First-principles data

- Mo3Al2 in P4/mbm: mBEEF theoretical band gap 0.00 eV